MgZnTe2 (R3m) | DFT (PBE) | bulk elastic modulus 36 GPa